r2SCAN predicts that CaPrCo₄P₄ (calcium praseodymium cobalt phosphide) [P4/mmm, #123] has a formation energy of -0.92 eV per atom.
r2SCAN gives ZnAl₂Zr₇N₁₁ (zinc aluminum zirconium nitride) [Cm, #8] a formation energy of -1.65 eV per atom.
r²SCAN+U gives NiMnAl₂O₆ (nickel manganese aluminum oxide) [R3, #146] a formation energy of -2.47 eV per atom.
r2SCAN predicts that Ta₂W₃Si₁₀ (tantalum tungsten silicide) [C2/m, #12] has a formation energy of -0.34 eV per atom.
PBEsol predicts that BeAl₂Se₄ (beryllium aluminum selenide) [Fd-3m, #227] has a formation energy of -0.81 eV per atom.
HSE06 gives Ti₂IrCuGe₂ (titanium iridium copper germanide) [I-42d, #122] a formation energy of -0.62 eV per atom.
r²SCAN+rVV10 gives Ga3OCl5 [P-1] a formation energy of -1.40 eV per atom.
r²SCAN+rVV10 gives PtBiSb (platinum bismuth antimonide) [P2₁3, #198] a formation energy of -0.39 eV per atom.
r2SCAN predicts that Sc2TaB6 [P6/mmm] has a formation energy of -0.96 eV per atom.
vdW-DF-cx predicts that TiNb₂Te₆ (titanium niobium telluride) [C2/m, #12] has a formation energy of -0.53 eV per atom.
r2SCAN predicts that Ni4Ga3Al [Im-3m] has a formation energy of -0.44 eV per atom.
r2SCAN gives Sc₃C₄ (scandium carbide) [Cmcm, #63] a formation energy of -0.55 eV per atom.
HSE06 gives MgZnSc3SbS8 [P21/m] a formation energy of -1.51 eV per atom.
r2SCAN predicts that Nb2V3Si [P63/mmc] has a formation energy of -0.36 eV per atom.
r²SCANh gives chalcopyrite MgSiN₂ a formation energy of -1.35 eV per atom.
r²SCAN+rVV10 gives NH4H2PO4 [P212121] a formation energy of -1.28 eV per atom. When NH4H2PO4 (I-42d) is measured, the formation enthalpy is -346.75 kcal/mol, or -1.253 eV/atom (298 K).
r²SCAN+rVV10 predicts that CdIn2Sn [P4/mmm] has a formation energy of 0.07 eV per atom.
r²SCANh gives ordered In₀.₄Al₀.₆As [I-4m2, #119] a formation energy of -0.55 eV per atom.
r²SCAN+U predicts that Cu2NiTiO4 [P2/c] has a formation energy of -1.75 eV per atom.
r²SCAN+U predicts that ZnTaMo₃O₈ (zinc tantalum molybdenum oxide) [P2₁, #4] has a formation energy of -2.22 eV per atom.
r²SCAN+rVV10 predicts that Na₂AuSb (sodium gold antimonide) [Cmcm, #63] has a formation energy of -0.51 eV per atom.
r2SCAN gives CdNi2O4 [R-3m] a formation energy of -1.11 eV per atom.
HSE06 predicts that ZnAlSiAsTe₃ [Cm, #8] has a formation energy of -0.36 eV per atom.
r²SCAN+rVV10 predicts that Li₂MgSi₄Se₂S₂ [P-3m1, #164] has a formation energy of -0.82 eV per atom.
r2SCAN gives CaLa3Rh4O14 [R-3m] a formation energy of -2.12 eV per atom.
r2SCAN predicts that TlI-type AgCl has a formation energy of -0.61 eV per atom. In experiments on AgCl (chlorargyrite, Fm-3m), the formation enthalpy is -127.1 kJ/mol (298.15 K).
r²SCAN+rVV10 predicts that Rb₃CuO₂F₂ [Pmma, #51] has a formation energy of -1.94 eV per atom.
r²SCAN+U gives RbTlCr₂V₆O₁₆ [P1, #1] a formation energy of -2.36 eV per atom.
PBEsol gives LuCu [Pm-3m] a formation energy of -0.27 eV per atom.
HSE06 predicts that TlPdSe₂ (thallium palladium selenide) [R-3m, #166] has a formation energy of -0.37 eV per atom.
r²SCAN+rVV10 gives Ba₆Y₁₇InO₃₂ (barium yttrium indium oxide) [Pm, #6] a formation energy of -3.60 eV per atom.
r2SCAN gives beta-PrZnPO [R-3m, #166] a formation energy of -2.00 eV per atom.